Compound  Case  Functional  min. d(N–W), adsorbate N to surface W [Å]  Largest-magnitude change in Si-N bond length on adsorption (signed) [Å]  Largest-magnitude change in C-N bond length on adsorption (signed) [Å]  Largest change in d(C–C) from the free to the adsorbed molecule [Å]
trimethyl(pyrrolidino)silane adsorbed on bare W(110)  molecularly adsorbed at 0.88 per nm²  r2SCAN+rVV10  2.48  0.098  0.048  -0.014